First-principles data

Task: estimate the r²SCAN+rVV10 result for the (11-20) face of Ba3ScPo2Se3 (space group P6_3/mcm).
Answer: work function 2.20 eV

Q: What does DFT-r2SCAN give for the (100) face of CaAuPb (space group Pnma)?
A: The work function is 2.81 eV.

Task: estimate the DFT-r2SCAN result for the (101) face of AuO2 (space group P4_2/mnm).
Answer: work function 7.40 eV

Task: estimate the DFT-r2SCAN result for the (10-1) surface of WAs2 (space group C2/m).
Answer: work function 5.09 eV

Q: What does DFT-r2SCAN give for the (001) face of alpha-Pa?
A: The work function is 3.21 eV.

Q: What does DFT-r2SCAN give for the (112) surface of ZrGa2Al (space group I-4m2)?
A: The work function is 3.80 eV.

Task: estimate the DFT-r2SCAN result for the (10-10) face of Mg2TiO3 (space group P6_3/mmc).
Answer: work function 2.77 eV

Q: What does r²SCAN+rVV10 give for the (111) face of Heusler Pd2TiSn (space group Fm-3m)?
A: The work function is 4.83 eV.

Task: estimate the DFT-r2SCAN result for the (100) face of ZnGa8As9 (space group I-4m2).
Answer: work function 5.53 eV

Task: estimate the DFT-PBE result for the (110) surface of Ni2P (space group Fm-3m) (no spin).
Answer: work function 4.76 eV

Q: What does r²SCAN+rVV10 give for the (10-12) surface of V2AlC MAX phase (space group P63/mmc)?
A: The work function is 3.83 eV.

Q: What does DFT-PBE give for the (010) face of SrSn (space group Cmcm)?
A: The work function is 2.18 eV.

Task: estimate the DFT-PBE result for the (0001) face of MoP (space group P-6m2).
Answer: work function 5.33 eV

Q: What does DFT-r2SCAN give for the (100) surface of Lu2Hf (space group C2/m)?
A: The work function is 2.88 eV.

Q: What does DFT-r2SCAN give for the (101) surface of LaThN2 (space group I41/amd)?
A: The work function is 2.16 eV.

Task: estimate the DFT-r2SCAN result for the (100) face of TiW4As4 (space group I4/m).
Answer: work function 4.68 eV